{"formula": "gaseous SOCl", "case": "name: chlorooxosulfur", "xc": "ωB97X-D3(BJ)", "harmonic vibrational frequency of mode 1 of 3 (ascending order) [1/cm]": 320, "harmonic vibrational frequency of mode 2 of 3 (ascending order) [1/cm]": 521, "harmonic vibrational frequency of mode 3 of 3 (ascending order) [1/cm]": 1221}